{"compound": "α-cristobalite SiO2(101) with 4.9 single silanols per nm²", "system": "band of the O-H stretch of weakly hydrogen-bonded OH bonded to Si (the higher in wavenumber of 2 such; 3 modes per cell) at the reacting site after the step O-SiMe3* + [AlMe2(OiPr)]2 → O-Al2Me3(OiPr)2* + SiMe4 (earlier: SiMe3(NMe2) binds at O-H and loses NMe2 as HNMe2), 1.6 nm² cell", "method": "r²SCAN+rVV10", "remark": "such values missed their lab check in r2SCAN+rVV10; the product may have lower forms", "harmonic wavenumber of the band's lowest mode [cm-1]": 3747, "harmonic wavenumber of the band's highest mode [cm-1]": 3760, "harmonic wavenumber (as seen by a field normal to the surface) [cm-1]": 3747, "harmonic wavenumber (as seen by a field parallel to the surface) [cm-1]": 3752}